Simulation summary

PbCo3(CO3)4 in R32 / DFT-HSE06 / calculated bandgap 4.4 eV
CuIrCoGe in F-43m, cubic / DFT-r2SCAN / largest sphere-integrated spin magnetic moment 1.46 μB